r2SCAN+rVV10 gives layered perovskite K2O7SrTa2 a shear modulus of 61 GPa and a modulus of elasticity of 157 GPa.